DFT results

According to GGA-PBEsol, monoclinic Zr$_2$Au$_4$Se$_3$S$_3$ [Cm, monoclinic] (remark: doubtful: the gap is so narrow that the bands may be crossed or inverted) has a calculated electronic band gap of 0.12 eV. According to GGA-PBEsol, trigonal GeSi$_{10}$C [P3m1, trigonal] (-3% biaxial strain in the (0001) plane, other dimensions held) has a total energy per atom referenced to zero strain of 25.02 meV atom⁻¹ and a mean biaxial stress (tension positive) of -7.692 GPa.